formula  space group  method  result
AgMgIn2Te4  Fmm2, No. 42  r2SCAN+rVV10  interband ε2 (0.5 eV) 0.00; interband ε2 (0.75 eV) 0.01; interband ε2 (1 eV) 0.01; interband ε2 (1.25 eV) 0.05; interband ε2 (1.5 eV) 0.70; interband ε2 (2 eV) 3.1
NiRh4Ga3  Pmmm, No. 47  DFT (r2SCAN)  interband ε2 (0.5 eV) 38; interband ε2 (0.75 eV) 37; interband ε2 (1 eV) 29; interband ε2 (1.25 eV) 30; interband ε2 (1.5 eV) 28; interband ε2 (2 eV) 25
Y3Pt12Sn  P4/mmm, No. 123  DFT (r2SCAN)  interband ε2 (3 eV) 17; interband ε2 (5 eV) 9.8
YbNi2Si2  I4/mmm  DFT (r2SCAN)  interband ε2 (3 eV) 8.2; interband ε2 (5 eV) 7.3